1. Ba6CeO8 (Fm-3m): r2SCAN hole polaron level above the VBM 1.10 eV, energy gain upon hole self-trapping 0.31 eV
2. tetragonal LaVO4 (I41/amd): r2SCAN hole polaron level above the VBM 0.99 eV, energy gain upon hole self-trapping 0.40 eV, STH level depth on oxygen 0.99 eV
3. cesium tetraperoxotantalate (I4̄2m): r2SCAN hole polaron level above the VBM 2.61 eV, energy gain upon hole self-trapping 1.22 eV, STH level depth on oxygen 2.61 eV
4. TlO(OH) (Pmn2₁): r2SCAN hole polaron level above the VBM 0.56 eV, energy gain upon hole self-trapping 0.062 eV
5. Rb₂BaNb₂O₇ (C2/m): r2SCAN hole polaron level above the VBM 1.74 eV, energy gain upon hole self-trapping 0.66 eV, STH level depth on oxygen 1.74 eV
6. CaAlO(BO3) (Ccc2): r2SCAN hole polaron level above the VBM 2.63 eV, energy gain upon hole self-trapping 1.174 eV
7. GaGeO3 (P-31m): r2SCAN hole polaron level above the VBM 1.07 eV, energy gain upon hole self-trapping 0.25 eV
8. NbV₃O₁₀ (P4̄m2): r²SCAN+rVV10 hole polaron level above the VBM 1.33 eV, energy gain upon hole self-trapping 0.488 eV
9. ordered Mg₀.₇₅Zn₀.₂₅S (I4̄2m): r2SCAN hole polaron level above the VBM 0.66 eV, energy gain upon hole self-trapping 0.01 eV
10. strontium metasilicate (P1̄): r2SCAN hole polaron level above the VBM 2.27 eV, energy gain upon hole self-trapping 0.95 eV
11. 6H-rubidium magnesium chloride (P6₃/mmc): r²SCAN+rVV10 hole polaron level above the VBM 2.80 eV, energy gain upon hole self-trapping 0.89 eV
12. tetragonal perovskite strontium hafnate: r2SCAN hole polaron level above the VBM 1.56 eV, energy gain upon hole self-trapping 0.49 eV, STH level depth on oxygen 1.56 eV